Q: What does PBEsol ΔSCF on r2SCAN+rVV10 geometries give for a C atom (in C9H24HfN3; bonded to 2 H, N and C; one of 3 alike) of the adsorbed product of the step N-H* + Hf(NEtMe)4 → N-Hf(NEtMe)3* + HNEtMe on (0001) face of beta-Si3N4 bearing 6.0 NH2 and 6.0 NH species per square nanometre (coverage 0.67 × 10¹⁴ cm⁻²) (remark: its lab check passed, but had no case like this; the product may have lower forms)?
A: The C 1s core-level binding energy (CLBE, from the surface's pre-adsorption vacuum level, aligned to one measured peak) is 289.46 eV.